DFT results

r2SCAN+rVV10 predicts that BaN (space group C2/m) has a states at the Fermi level per eV per atom of its element (Ba 5d) of 0.37 and a states at the Fermi level per eV per atom of its element (N 2p) of 0.66.
r2SCAN+rVV10 gives SnRh$_2$Ba$_2$Si (space group P4mm) a formation energy of -0.73 eV/atom.